At the rev-vdW-DF2 with spin-orbit coupling level, WS2, 6 layers, AbA CaC AbA BcB AbA BcB stacking (stacking order: bottom → top, anions: uppercase) (remark: not checked against measurements) shows a CBM weight on layer 5 from the bottom of 8 % and a CBM weight on layer 6 from the bottom of 2 %. According to rev-vdW-DF2 with spin-orbit coupling, a 6-layer stack of BN in Ab Bc Ab Ca Ab Bc stacking (stacking order: bottom → top, anions: uppercase) (remark: not checked against measurements) has a CBM weight on layer 5 from the bottom of 12 % and a CBM weight on layer 6 from the bottom of 9 %.